Calculated properties

Formula; System; Theory; Remark; Change in apparent activation energy relative to the clean surface, both measured from the gas phase [eV]
step (CH3)3CNH2* → CH3C(CH2)(CH3)NH2* + H* on DMPD-precovered Ru(0001) (1.3 DMPD/nm²); 1.59 nm² cell, dmpd: 2,4-dimethylpentadienyl; r²SCAN+rVV10//rev-vdW-DF2; "the same calculation in rev-vdW-DF2 missed its lab check on clean surfaces' barriers; the clean surface's cell may differ in width"; 0.32